First-principles data

According to SOGGA11, a neutral H interstitial defect in PtNiCuAl intermetallic [Pmmm] (32 atoms per supercell, pure elements as reference) (remark: doubtful: it includes the strain energy of another functional's geometry) has a formation energy of 0.61 eV.
At the r2SCAN level, a neutral Cl vacancy in Rb2PdF2Cl2 [Pmm2] (28-atom cell, from the pure elements) shows a formation energy of 2.54 eV.
At the PBEsol level, a neutral vacancy on the Mg sublattice in ordered Mg₀.₂₅Zn₀.₇₅S₀.₂₅Se₀.₇₅ [Cm] (32 atoms per supercell, pure elements as reference) shows a formation energy of 4.79 eV.
According to PBEsol, a neutral vacancy on the Mo sublattice in V₆MoFe intermetallic [Pm3̄] (32 atoms per supercell, pure elements as reference) has a formation energy of 2.66 eV.
At the SevenNet-l3i5 (machine-learned potential) level, a neutral vacancy on the Fe sublattice in MnFeCo₂Ni₄ intermetallic [P4mm] (32 atoms per supercell, pure elements as reference) shows a formation energy of 1.36 eV.
At the BLYP level, a neutral N vacancy (next to 2 Hf and 4 Ti) in HfTi3C2N2 [P4/mmm] (32-atom cell, from the pure elements) (remark: doubtful: it includes the strain energy of another functional's geometry) shows a formation energy of 2.91 eV.
According to HSE06+D3(BJ), a neutral vacancy on the I sublattice in zirconium vanadium iodide (ZrVI₆) [P3̄1m] (24 atoms per supercell, pure elements as reference) (remark: not the ground state; doubtful: it includes the strain energy of another functional's geometry) has a formation energy of 3.05 eV.
At the PET-MAD-S 1.6 (machine-learned potential) level, a neutral vacancy on the Se sublattice (site 1 of 6) in cadmium zinc selenide (Cd₅ZnSe₆) [P3m1] (36 atoms per supercell, pure elements as reference) shows a formation energy of 3.02 eV.
At the PBEsol level, a neutral Rh antisite on the Co site in strontium rhodium cobalt silicide (SrRhCoSi₂) [I4̄m2] (25 atoms per supercell, pure elements as reference) shows a formation energy of -1.01 eV.
At the PBEsol level, a neutral Zn-on-Ga antisite in Sc4RhZnGa2 [R-3m] (32-atom cell, from the pure elements) shows a formation energy of 0.48 eV.
At the r2SCAN level, a neutral vacancy on the Si sublattice (next to 6 Ni and 3 Pt) in Ni₅Pt₃GeSi₃ [Pm] (24 atoms per supercell, pure elements as reference) shows a formation energy of 2.30 eV.
According to PBEsol, a neutral vacancy on the Cu sublattice (4-fold site) in lanthanum silver copper arsenide (La₂AgCu₃As₄) [P4̄m2] (30 atoms per supercell, pure elements as reference) (remark: doubtful) has a formation energy of -0.10 eV.